Computed values

## orthorhombic NbVO₄ [Imm2]
DFT-PBEsol results
remark: doubtful: it includes the strain energy of another functional's geometry
formation energy from the elements: -2.44 eV atom⁻¹

## rhombohedral ordered Na₀.₅Li₀.₅TaO₃ [R3]
DFT-PBE results
formation energy from the elements: -2.66 eV atom⁻¹

## hexagonal WPI [P6̄m2]
PBE+D3(BJ) results
formation energy from the elements: 0.20 eV atom⁻¹

## ScYTa2O8 [C2]
DFT-PBE results
formation energy from the elements: -3.18 eV atom⁻¹

## tetragonal PdPtV₆ [P4/mmm]
DFT-PBE results
formation energy from the elements: -0.17 eV atom⁻¹

## CuV2Se4 [Fd-3m]
WC results
remark: doubtful: it includes the strain energy of another functional's geometry
formation energy from the elements: -0.56 eV atom⁻¹

## hexagonal InB₅N₆ [P6̄m2]
DFT (LDA) results
remark: doubtful: it includes the strain energy of another functional's geometry
formation energy from the elements: 0.02 eV atom⁻¹

## rhombohedral HfSiC₂ [R3m]
PET-OMat-S (machine-learned potential) results
formation energy from the elements: -0.02 eV atom⁻¹

## Pt6Ge2Si [P-6]
PET-OMat-S (machine-learned potential) results
formation energy from the elements: -0.44 eV atom⁻¹

## hexagonal Zn₂AgAuPd₂ [P6̄m2]
DFT-PBEsol results
remark: doubtful: it includes the strain energy of another functional's geometry
formation energy from the elements: -0.25 eV atom⁻¹

## hexagonal AlNiY [P6̄2m]
r2SCAN+rVV10 results
remark: doubtful: it includes the strain energy of another functional's geometry
formation energy from the elements: -0.61 eV atom⁻¹

## Rb2TeCl3I3 [R3m]
DFT (LDA) results
remark: doubtful: it includes the strain energy of another functional's geometry
formation energy from the elements: -1.47 eV atom⁻¹

## LaScAl2O6 [Imm2]
MACE-MPA-0 (machine-learned potential) results
formation energy from the elements: -3.37 eV atom⁻¹

## orthorhombic GaBP₂ [Ima2]
DFT-PBEsol results
formation energy from the elements: -0.18 eV atom⁻¹

## tetragonal NiLa₂SiO₆ [P4/mmm]
DFT-PBEsol results
formation energy from the elements: -2.78 eV atom⁻¹

## trigonal ordered GaTe₀.₂₅Se₀.₂₅S₀.₅ [P3m1]
PBE+D3(BJ) results
formation energy from the elements: -0.53 eV atom⁻¹